Simulation summary

DFT-PBEsol gives NiRuGe$_{2}$ (P4/mmm) a bulk modulus of 194 GPa. MACE-MPA-0 (machine-learned potential) gives Sc$_{5}$GdTeO$_{12}$ (P1) a volume per atom of 12.2 Å3/atom. BEEF-vdW predicts that HfRhAu2 (P4/mmm) (remark: without LO-TO splitting) has a highest-frequency Γ mode without LO–TO splitting of 167 1/cm. DFT-r2SCAN gives Pd$_{2}$La$_{2}$O$_{3}$N (Fmmm) (lattice fixed to that of La$_{2}$Ni$_{2}$O$_{3}$N) a lowest optical phonon frequency at Γ (imaginary shown as negative) of -316.9 1/cm. DFT-PBEsol gives ordered Sc$_{0.5}$Ga$_{0.25}$Al$_{0.25}$N (P3m1) a lowest optical phonon frequency at Γ (imaginary shown as negative) of 102.2 1/cm, a one-third of the trace of the high-frequency dielectric tensor of 6.180, a static refractive index n(0) averaged over directions of 2.486 and a n$_{e}$ − n$_{o}$ of 0.005. DFT-r2SCAN predicts that PtRh$_{2}$YB (P4/mmm) has a ΔE$_{f}$ of -0.91 eV atom⁻¹. DFT-PBEsol predicts that GaInBP$_{3}$ (P6$_{3}$mc) has a lowest optical phonon frequency at Γ (imaginary shown as negative) of 39.35 1/cm. DFT-r2SCAN gives Al$_{4}$InN$_{2}$As$_{3}$ (I$\bar{4}$m2) (lattice fixed to that of GaAl$_{4}$N$_{2}$As$_{3}$) a lowest optical phonon frequency at Γ (imaginary shown as negative) of 41.92 1/cm. PET-OMAD-S (machine-learned potential) predicts that ordered W$_{0.5}$Mo$_{0.5}$Si (P4mm) has a bulk modulus of 221 GPa. DFT-r2SCAN predicts that AuTa$_{4}$ (I4/m) (+2% (110) biaxial strain) has a volume per atom of 18.2 Å3/atom. optB88-vdW gives PbCdSn2Se4 (Pmmm) a ΔE$_{f}$ of -0.52 eV atom⁻¹. PET-MAD-S 1.6 (machine-learned potential) gives In$_{3}$Pd$_{2}$Pt (P4/mmm) a volume per atom of 17.6 Å3/atom. r2SCAN+rVV10 gives SnGeBi$_{2}$Te$_{5}$ (R3m) (+2.4% [1$\bar{1}$00] uniaxial strain) a mean ε$_{trans}$ of -0.739 %. DFT-PBEsol predicts that SrMg2PAs (P3m1) has a volume per atom of 23.6 Å3/atom. DFT-HSE06 gives HfZnN$_{2}$ (P3m1) (under 20 GPa) a calculated minimum direct band gap of 4.216 eV. DFT-HSE06 predicts that SrZrPbO5 (P-1) (on the lattice of CaZrPbO5) has a calculated minimum direct band gap of 3.055 eV.